DFT results

Crystal; Space group; Case; Method; Remark; Result; measured
Al3PtHf3Ge2; P-62m; (10-10) surface plane, 11.7 Å film; DFT (r2SCAN); -; work function 3.70 eV; -
KLaFe2O6; P4/mmm; neutral La vacancy, 40-atom cell; DFT (r2SCAN); -; "mean outward shift of the defect site's first shell of neighbours 0.088 Å; largest shift of a host atom 0.095 Å"; -
FeRu3Sc4; I4/mmm; -; DFT (r2SCAN); -; net moment 0.30 μB/atom; -
Pt3Cu7; C2/m; -; DFT-PBEsol; -; volume 12.5 Å³/atom; -
Rb3CsGe2Cl6Br2; Amm2; -; DFT-PBEsol; doubtful; hole mass (harmonic mean over directions) 0.193 m_e; -
Al2Ga4N3P3; R3; -; SevenNet-l3i5 (machine-learned potential); -; "shear modulus (Hill average) 31.33 GPa; Young's modulus (Hill average) 83.03 GPa; elastic constant C11 111.5 GPa; elastic constant C12 61.16 GPa; elastic constant C13 51.12 GPa; elastic constant C33 169.5 GPa"; -
silver aluminate; P6_3/mmc; Se substitutional on O, 1 in 16; TASK; -; "theoretical widest gap near the Fermi level 1.998 eV; theoretical gap between filled and empty levels 1.998 eV"; undoped AgAlO2 (orthorhombic β, Pna21): band gap = 2.95 eV
Ir4Cr; I4/m; (0 0 1) surface plane, 3.8 Å film; r²SCAN+rVV10; doubtful; "density of states within about 0.2 eV of the Fermi level 1.270 states/eV per atom; spin polarisation near the Fermi level 29.23 %; largest spin moment on one atom 3.420 μB"; -